First-principles data

Crystal & Symmetry & Method & Remark & Magnetization M [Bohr magnetons per atom] & experiment \\
\hline
Cs2 F5 Sc1 & #123 & r²SCAN & - & 0.00 & - \\
Fe1 O3 V1 & #148 & r²SCAN & - & 0.60 & Fe1 O3 V1 (phase not stated): saturation moment per atom 0.03 μB (4.2 K, at 11 kG, weak net moment, vibrating coil magnetometer) \\
KFeTe2 & I-4m2 & r²SCAN & - & 0.00 & - \\
Tl2CdSiTe4 & I-42m & r²SCAN & - & 0.00 & - \\
Cr3 O5 & #15 & r²SCAN & - & 1.00 & - \\
Br2 Mn7 O6 & #115 & r²SCAN+U & the magnetic order is undecided & 0.33 & - \\
PbBr2 & P21/m & HSEsol & - & 0.00 & - \\
Cl6 Mn1 Mo1 & #1 & r²SCAN+U+rVV10 & the magnetic order is undecided & 0.00 & - \\